Y substituting for Ta in amorphous Ta4N5 (averaged over sites) was studied in RPBE on r2SCAN geometries (remark: not checked against measurements; a learned potential made the glass; only 2 sites gave a value; sites were chosen for an easy hop of the host's atom), where its vacancy binding energy, Eb, with a neighbouring Ta vacancy (positive if attractive) equals 0.22 eV, its energy barrier for hopping into an adjacent Ta vacancy equals 1.06 eV and its vacancy-hop activation energy relative to Ta self-diffusion (migration barrier difference minus binding energy) equals -0.47 eV.
Within rev-vdW-DF2, Co(CH3C(O)CHC(CH2)O)(acac) adsorbed on Si-terminated CoSi2(111) (acac: acetylacetonate) is found to have a max. C-O bond length (adsorbate) of 1.35 angstrom and a max. Co-O bond length (adsorbate) of 2.08 angstrom.
tetragonal P42/nmc HfO2 with Ga and Ta substituting 12.5% and 12.5% of the cations, respectively (fully relaxed Hf24Ga4Ta4O64 supercell, one special quasi-random structure) was studied in HSE06 (remark: not checked against measurements; the tetragonal cell is distorted, and is tetragonal only on average), where its pseudocubic short-axis length equals 5.011 angstrom, its second-longest pseudocubic lattice parameter equals 5.033 angstrom and its longest pseudocubic lattice parameter equals 5.317 angstrom.
Off-center H on Si's site in RuSi (ruthenium monosilicide) (Pm-3m, cubic) was studied in LAK + defect scattering theory (remark: not checked against measurements; may not be converged with the cell's size), where its residual resistivity per atomic percent in the dilute limit equals 7.02 μΩ cm per at.%.
Within LC-ωPBE-D3(BJ)/SMD//B3LYP-D4, Ge-N bond breaking by aqueous HF etchant on surface-oxidized Ge nitride (surface cluster model Ge(OH)3-NHGe(OH)3) (3 additional explicit H₂O, etchant at 1 mol L⁻¹, alternative pathway (associative) rather than the lowest found) (remark: this method missed its lab check) is found to have an activation free energy at 25 °C (largest rise from the reactants or any earlier minimum) of 39.2 kJ mol⁻¹.
Within r2SCAN, amorphous HfSiO4 with one added Al atom (defect charge +1, energetically preferred site of each cell, arithmetic mean over cells) (remark: this method missed its lab check; a learned potential made the glass) is found to have a shortest Al–X distance (X = any atom) of 1.76 angstrom.
An O atom (bonded to 1 In, 1 Ga and 2 Zn; 3.35 Å from the defect) at interstitial H (charge +1; as a hydroxyl; nearest metals Ga at 2.4 Å, Zn at 2.6 Å, Ga at 2.6 Å, Ga at 3.1 Å and Zn at 3.1 Å) in amorphous InGaZnO4 was studied in LAK on r2SCAN geometries (remark: such values missed their lab check; a learned potential made the glass), where its ¹⁷O QCC (C_Q) equals 2.85 MHz.
Within r2SCAN+rVV10, the reaction APTES → Si(OEt)2(C3H8N)* + OEt* (APTES = (3-aminopropyl)triethoxysilane) on clean (0001) surface of ruthenium (lateral cell area: 1.01 nm²) (remark: this method missed its lab check on barriers; crowded by its periodic images) is found to have an activation barrier from the adsorbed state of 0.09 eV and a transition-state level, with the zero of energy at the separated reactants of -2.54 eV.
Within vdW-DF2, EtOH adsorbed on bare Ni(111) (coverage 1.20 per nm², intact) is found to have a min. d(O–Ni), adsorbate O to surface Ni of 2.23 angstrom.
Within r2SCAN+rVV10, an F atom (bonded to C; one of 6 alike) of intact adsorbed hexafluoroacetylacetone (enol) on pristine iridium (111) substrate (surface coverage 0.98 nm⁻²) is found to have an interatomic distance between bonded F and C atoms of 1.34 angstrom and a vertical offset Δz from the highest non-H atom of the pre-adsorption surface of 3.3 angstrom.
Within rev-vdW-DF2, cyclo[CCCH(O)CHCHCH] adsorbed on Rh(211) is found to have a minimum bond length from adsorbed-species oxygen to surface rhodium of 2.06 angstrom, a minimum bond length from adsorbed-species carbon to surface rhodium of 2.00 angstrom, an O-C bond length of the adsorbed species of 1.44 angstrom and a d_max(C-C) within the adsorbate of 1.53 angstrom.
aqueous Si-O scission with H2O2 as the etching species (no O-O cleavage, Si(OH)F2-OSiH3 cluster for SiO2) (3 additional explicit H₂O, etchant at 1 mol L⁻¹, alternative pathway (associative) rather than the lowest found) was studied in PBE0-D3(BJ)/SMD//B3LYP-D4 (remark: this method missed its lab check), where its activation free energy at 25 °C (largest rise from the reactants or any earlier minimum) equals 72.8 kJ mol⁻¹.
Within r2SCAN+rVV10//rev-vdW-DF2, the O-transfer step from adsorbed WOI2 to the W(110) surface, WOI2* → WI2* + O* (remark: this method puts whole depositions too far uphill; a bond is so stretched that an adsorbate may be little more than its pieces) is found to have a ΔE_rxn (species adsorbed separately) of -0.83 eV.
A substitutional Cu impurity at the In site in c-indium sesquioxide (Q = 0, S = 1, In site, CN 6, avg. d(In–O) = 2.18 Å, ~S6) was studied in HSE06, where its sum of Cu atomic spin populations equals 1.03 electrons, its sum of In atomic spin populations equals -0.01 electrons and its sum of O atomic spin populations equals 0.98 electrons.
The reaction [C2H3O2]* + AlMe3 → Me* + [C2H3O2]AlMe2* (AlMe3 = trimethylaluminium) at a full inhibitor layer of acetic acid (bound by AcOH → C2H3O2* + ½ H2; 6.7 per nm²), less one molecule per cell, on bare Cu(111) (1.48 nm² cell, gas at 10 Pa) was studied in transition-state theory on optB88-vdW//r2SCAN+rVV10 (remark: not checked against measurements; with estimated vibrations), where its log10 of the net rate per site in s⁻¹ at 150 °C, ignoring competing reactions equals 3.3, its log10 of the net rate per site in s⁻¹ at 250 °C, ignoring competing reactions equals 2.7 and its log10 of the net rate per site in s⁻¹ at 350 °C, ignoring competing reactions equals 2.3.
A substitutional Ge impurity at the Zr site in m-zirconium oxide (charge +1, spin 1/2, about C1 symmetry, nucleus: Ge with 6 O at 1.85 to 2.18 Å, part of the defect, 2.88 Å from the atom with the most spin) was studied in DD-PBE0 on HSE06 geometries (remark: the isotropic part lacks core polarization), where its ⁷³Ge isotropic HF parameter a equals -0.43 MHz and its ⁷³Ge anisotropic hf coupling A_aniso (A∥ = A_iso + 2A_aniso) equals -0.09 MHz.